DFT-r2SCAN run on glassy InGaZnO₄, Ga atom (bonded to 4 O; 2.93 Å from the defect) at interstitial H (charge +1; as a hydroxyl; nearest metals Zn at 2.4 Å, Zn at 2.5 Å, Zn at 2.5 Å, In at 2.7 Å and Ga at 2.9 Å) (remark: such values missed their lab check; a learned potential made the glass) finished: ⁷¹Ga quadrupolar coupling constant C_Q = 21.1 MHz, η (EFG) = 0.82
scalar-relativistic CCSD(T) run on free pair of neutral phosphorus and technetium atoms, lowest state identified, spin-unrestricted SCF (remark: unlike r2SCAN's) finished: number of unpaired electrons (nα − nβ) at r = 0.35 Å = 2, number of unpaired electrons (nα − nβ) at r = 2 Å = 2
r²SCAN+rVV10 run on bare copper(111), reaction Hf(NMe2)4 → C8H23HfN4* + H* (by C-H scission; Hf(NMe2)4 = tetrakis(dimethylamido)hafnium) at a full inhibitor layer of 1,3-dimethylimidazol-2-ylidene (bound by IMe → C5H7N2* + ½ H2; 3.4 per nm²), 1.48 nm² supercell (remark: its electronic state is in doubt; the inhibitors move aside, over an unknown barrier) finished: interatomic distance between the reacting carbon and hydrogen atoms at the transition state = 2.06 Å, interatomic distance between the reacting hydrogen and copper atoms at the transition state = 1.79 Å, interatomic distance between the reacting carbon and copper atoms at the transition state = 3.33 Å
HSE06 on r²SCAN geometries run on amorphous In-Ga-Zn oxide (In:Ga:Zn = 1:2:1), O atom (bonded to 2 Ga and 1 Zn at 1.81 to 2.02 Å), defect-free, quenched sample 4 (remark: such values missed their lab check; a learned potential made the glass) finished: C_Q (e²qQ/h) of ¹⁷O = 5.80 MHz
RPBE run on fcc Ag Σ51(551)[11̄0] STGB (remark: not checked against measurements) finished: work of separation, W_sep = 0.95 J/m2
PBE0-D3(BJ)//ωB97X-D3(BJ) run on gas-phase dissociative electron attachment e⁻ + Si(CH2SiMe3)F3 → SiF3 + CH2SiMe3⁻ (remark: not checked against measurements) finished: 0 K thermochemical limit for the reaction = 3.56 eV
r²SCAN with HSE06 band edges run on c-indium oxide, arsenic interstitial, chemical potentials referenced to the elemental phases (remark: a lower state may be missing; an unsure finite-size correction; not checked against measurements) finished: formation energy with the Fermi level at midgap = 0.65 eV, energetically most favorable charge state, Fermi level halfway between VBM and CBM = 3 e
ωB97M-V//ωB97X-D3(BJ) run on gas-phase dissociative ionization e⁻ + Ti(OEt)2 → Ti(OEt)⁺ + OEt + 2 e⁻ (remark: not checked against measurements; a structure keeps a stray imaginary mode) finished: 0 K thermochemical limit for the reaction = 10.82 eV
r²SCAN+rVV10 run on a-HfO₂ slab with 6.7 surface OH per nm², reaction ZrCp(NMe2)3 → Zr(C5H5)(NMe2)2* + NMe2* (ZrCp(NMe2)3 = (cyclopentadienyl)tris(dimethylamido)zirconium), 1.19 nm² supercell (remark: one patch of a glass that a learned potential made; the saddle may be that of another motion) finished: dTS(Zr–O) of the bond formed in the reaction = 2.26 Å, dTS(N–Hf) of the bond formed in the reaction = 2.13 Å, Zr–N separation at the saddle point for the bond that breaks = 4.05 Å, lower limit of the transition-state imaginary frequency = 98 cm-1
DFT-HSE06 run on CaNi₂Si₂ (space group I4/mmm, tetragonal), r2SCAN lattice parameters and atomic positions finished: average carrier speed at the Fermi level = 7.41 ×10⁵ m/s
RPBE//rev-vdW-DF2 run on Ni(CH3C(O)CHC(CH2)O) adsorbed on Si-terminated NiSi2(111) (remark: the same calculation in rev-vdW-DF2 missed its lab check) finished: formation energy relative to Ni(s), CH₄(g), H₂O(g) and H₂(g) = 5.72 eV
ωB97X-D3(BJ) run on encounter complex in the gas-phase addition reaction of MoOCl₃ with NH₃ yielding Mo(NH₂)(OH)Cl₃, total electron spin 1/2 finished: relative entropy at 298 K and 1 bar (vs. separated reactants) = -156.6 J/(mol K), Σq_Hirshfeld (atoms of reactant 1) = -0.28 e, total spin population on the atoms of the first reactant = 0.99